compound & space group & case & theory & remark & relaxation energy (charge +1, from the geometry of charge 0) [eV] \\
\hline
wurtzite GaN & P63mc & O on N's site next to S on N's site, net spin 1 μB at charge +1 and 0 μB at charge 0 & HSE06 & one charge is never the lowest (negative U); the pair isn't bound at some charges; such values missed their lab check & 1.30 \\